DFT results

Mg8S3Se4Te [P4/mmm] was studied in r²SCAN, where its electron effective mass equals 0.39 m_e.